When tetragonal Lu2MoO6 (lutetium molybdenum oxide) (I41/acd) is calculated with DFT-HSE06, the calculated bandgap is 3.47 eV.
We ran DFT-HSE06 on trigonal Ce2TeS2 (P-3m1) and found that its calculated bandgap is 2.20 eV.
When tetragonal Pd3Sb (palladium antimonide) (I4/mmm) is calculated with DFT-r2SCAN, the calculated bandgap is 0.00 eV.
We ran DFT-HSE06 on In2VTe4 (P-3m1) and found that its calculated bandgap is 1.13 eV.
When Hf6RuSb2 (P-62m) is calculated with DFT-r2SCAN, the calculated bandgap is 0.00 eV.
When monoclinic BaPb2SnBr8 (barium lead tin bromide) (P2/m) is calculated with DFT-HSE06, the calculated bandgap is 2.88 eV.
When orthorhombic intermetallic ZrRuZn2 (Pmmn) is calculated with DFT-r2SCAN, the calculated bandgap is 0.00 eV.
When orthorhombic RbPb2YF8 (rubidium lead yttrium fluoride) (Pmmm) is calculated with DFT-HSE06, the calculated bandgap is 5.69 eV.